Computed values

Ru(0001) (clean surface), ordered monolayer of the thiol C10H5F17S (R-SH → RS* + ½ H2, R = 1H,1H,2H,2H-perfluorodecyl), areal density 2.65 nm⁻², 1-molecule supercell by rev-vdW-DF2 (remark: this kind of calculation missed its lab check; such tilts were far too large) -> angle between the chain axis and the surface normal 51 °